Simulation summary

| formula | symmetry | system | method | remark | result |
|---|---|---|---|---|---|
| Ti4N | Pm-3m, No. 221 | - | r²SCAN | - | density of states within about 0.4 eV of the Fermi level 0.950 states/eV per atom; shear modulus (Hill average) 88.97 GPa; Young's modulus (Hill average) 226.6 GPa; elastic constant C11 269.2 GPa; elastic constant C12 115.7 GPa; elastic constant C44 98.20 GPa |
| Sc2MnRh5B2 | P4/mbm, No. 127 | - | GGA-PBEsol | not the ground state | density of states within about 0.4 eV of the Fermi level 0.447 states/eV per atom; spin polarisation near the Fermi level 35.79 %; largest spin moment on one atom 3.555 μB |
| NbPdCu4 | F-43m, No. 216 | neutral point defect V(Cu), simulation box of 24 atoms | HSE06 | - | density of states within about 0.4 eV of the Fermi level 0.377 states/eV per atom |
| AuNiSb | F-43m, No. 216 | neutral point defect B(i), simulation box of 24 atoms | SCAN+rVV10 | - | density of states within about 0.4 eV of the Fermi level 0.464 states/eV per atom |